According to rev-vdW-DF2//r²SCAN+rVV10, the reaction [C8H18O3P]* + Mo(CO)6 → [C8H18O3P]Mo(CO)5* + CO at a full inhibitor layer of octylphosphonic acid (bound by OctPO3H2 + OH* → PC8H18O3* + H2O; 4.1 per nm²), less one molecule per cell, on amorphous SiO2 with 4.1 OH per nm² (1.45 nm² cell) (remark: not checked against measurements; one patch of a glass that a learned potential made; the reference layer relaxed to a lower form; the slab has a lower form) has a reaction energy (from the separated reactants to the adsorbed products) of 1.36 eV.

At the rev-vdW-DF2//r²SCAN+rVV10 level, the reaction N-H* + MoCp2H2 → N-MoH2(C5H5)* + CpH (MoCp2H2 = bis(cyclopentadienyl)dihydridomolybdenum) at a full inhibitor layer of acetic acid (bound by AcOH + NH2* → C2H3O2* + NH3; 4.3 per nm²) on amorphous Si3N4 with 4.3 NH2 and 4.3 NH per nm² (1.16 nm² cell) (remark: not checked against measurements; its edge-sharing tetrahedra may be unusually reactive; one patch of a glass that a learned potential made; other bonds change too; the slab has a lower form) shows a reaction energy (from the separated reactants to the adsorbed products) of 1.27 eV and a reaction energy (from the separated reactants to the separated products) of 2.26 eV.

At the rev-vdW-DF2//r²SCAN+rVV10 level, the reaction Cu(hfac)2 → Cu(hfac)* + hfac* (Cu(hfac)2 = bis(hexafluoroacetylacetonato)copper) at a full inhibitor layer of (dimethylamino)trimethylsilane (bound by SiMe3(NMe2) → SiC5H14N* + ½ H2; 1.9 per nm²), less one molecule per cell, on clean (0001) surface of ruthenium (A = 1.57 nm² per cell) (remark: not checked against measurements) shows a reaction energy (from the separated reactants to the adsorbed products) of -3.82 eV.

At the optB88-vdW//r²SCAN+rVV10 level, the reaction HfCl4 → HfCl3* + Cl* at a full inhibitor layer of benzoic acid (bound by PhCOOH + OH* → C7H5O2* + H2O; 5.0 per nm²), less one molecule per cell, on amorphous HfO$_{2}$ surface with an OH density of 6.7 nm⁻² (A = 1.19 nm² per cell) (remark: not checked against measurements; one patch of a glass that a learned potential made) shows a reaction energy (from the separated reactants to the adsorbed products) of -0.59 eV.

According to optB88-vdW//r²SCAN+rVV10, the reaction [C3H7O]* + HfCl4 → Cl* + [C3H7O]HfCl3 at a full inhibitor layer of isopropanol (bound by iPrOH → C3H7O* + ½ H2; 3.4 per nm²) on clean (111) surface of copper (A = 1.48 nm² per cell) (remark: not checked against measurements) has a reaction energy (from the separated reactants to the separated products) of -0.91 eV.

At the rev-vdW-DF2//r²SCAN+rVV10 level, the reaction MoO2Cl2 → MoO2Cl* + Cl* at a full inhibitor layer of pinacolborane (bound by HBpin → BC6H12O2* + ½ H2; 2.6 per nm²) on clean (110) surface of molybdenum (A = 1.54 nm² per cell) (remark: not checked against measurements; other bonds change too) shows a reaction energy (from the separated reactants to the adsorbed products) of -2.90 eV.

According to optB88-vdW//r²SCAN+rVV10, the reaction Hf(OiPr)4 → Hf(OiPr)3* + OiPr* (Hf(OiPr)4 = tetraisopropoxohafnium) at a full inhibitor layer of aniline (bound by aniline → C6H6N* + ½ H2; 2.7 per nm²), less one molecule per cell, on clean (110) surface of tungsten (A = 1.48 nm² per cell) (remark: not checked against measurements) has a reaction energy (from the separated reactants to the adsorbed products) of -1.30 eV.

At the optB88-vdW//r²SCAN+rVV10 level, the reaction Si-H* + RuCp2 → Si-Ru(C5H5)* + CpH (with further changes of bonds; RuCp2 = bis(cyclopentadienyl)ruthenium) on hydrogen-passivated Si$_{0.5}$Ge$_{0.5}$(100)-(2×1) surface with a single H on every dimer atom (A = 1.22 nm² per cell) (remark: not checked against measurements; one random arrangement of the alloy; other bonds change too) shows a reaction energy (from the separated reactants to the separated products) of 0.19 eV.

At the r²SCAN+rVV10 level, the reaction O-H* + Hf(NEtMe)4 → O-Hf(NEtMe)3* + HNEtMe (Hf(NEtMe)4 = tetrakis(ethylmethylamido)hafnium) on OH-functionalized 4H-SiC(0001) with one group on each top-layer Si atom (A = 1.80 nm² per cell) (remark: not checked against measurements; on the hexagonally stacked one of this polytype's two terraces; the gaseous product is hardly bound there) shows a reaction energy (from the separated reactants to the adsorbed products) of -1.51 eV.

According to r²SCAN+rVV10, the reaction Mo(PhEt)2 → Mo(PhEt)* + PhEt* (Mo(PhEt)2 = bis(ethylbenzene)molybdenum) on bare Co(0001) (1.47 nm² cell) (remark: not checked against measurements; a structure isn't fully relaxed) has a reaction energy (from the separated reactants to the adsorbed products) of -3.21 eV.

According to ωB97M-V//r²SCAN+rVV10, the reaction Hf(OtBu)4 → Hf(OtBu)3* + OtBu* (Hf(OtBu)4 = tetrakis(tert-butoxo)hafnium) on Al$_{2}$O$_{3}$ (amorphous, bare surface) (A = 1.11 nm² per cell) (remark: not checked against measurements; one patch of a glass that a learned potential made) has a reaction energy (from the separated reactants to the adsorbed products) of -5.10 eV.

At the optB88-vdW//r²SCAN+rVV10 level, the reaction HfCl4 → HfCl3* + Cl* on bare tetragonal W2N(001), of the β-Mo2N type (1.46 nm² cell) (remark: not checked against measurements; a structure isn't fully relaxed; its electronic state is in doubt; the slab has a lower form) shows a reaction energy (from the separated reactants to the adsorbed products) of -3.26 eV.

At the RPBE//r²SCAN+rVV10 level, the reaction Ru(C6H6)(chd) → C12H13Ru* + H* (by C-H scission, on the surface's metal atoms; Ru(C6H6)(chd) = (benzene)(1,3-cyclohexadiene)ruthenium) on bare cubic TaN(100), distorted (1.54 nm² cell) (remark: not checked against measurements; a structure isn't fully relaxed; its electronic state is in doubt; the ideal slab's distortion is peculiar to this cell) shows a reaction energy (from the separated reactants to the adsorbed products) of 0.45 eV.

According to RPBE//r²SCAN+rVV10, the reaction RuCp2 → C10H9Ru* + H* (by C-H scission; RuCp2 = bis(cyclopentadienyl)ruthenium) on disordered RuO$_{2}$ layer on Ru(0001), with 3.8 OH per nm² (a model of ruthenium's native oxide) (A = 1.57 nm² per cell) (remark: not checked against measurements; its electronic state is in doubt; one patch of a glass that a learned potential made) has a reaction energy (from the separated reactants to the adsorbed products, with the surface annealed) of 2.50 eV.

According to optB88-vdW//r²SCAN+rVV10, the reaction O-H* + MoOCl4 → O-MoOCl3* + HCl on Si(100)-2×1 fully covered by H–Si–Si–OH dimers with the same orientation along the row (A = 1.18 nm² per cell) (remark: not checked against measurements; other bonds change too) has a reaction energy (from the separated reactants to the adsorbed products) of -2.19 eV, a reaction energy (from the separated reactants to the separated products) of -1.86 eV and a desorption energy of the gaseous product of 0.33 eV.

At the optB88-vdW//r²SCAN+rVV10 level, the reaction HfCl4 → HfCl3* + Cl* at a full inhibitor layer of butanethiol (bound by BuSH + OH* → C4H9S* + H2O; 5.8 per nm²), less one molecule per cell, on hydroxylated hexagonal La$_{2}$O$_{3}$(0001) (10.0 OH/nm²) (A = 1.20 nm² per cell) (remark: not checked against measurements; other bonds change too; the inhibitors move aside, over an unknown barrier; the slab has a lower form; the surface has many forms, and lower ones may exist) shows a reaction energy (from the separated reactants to the adsorbed products) of -1.47 eV.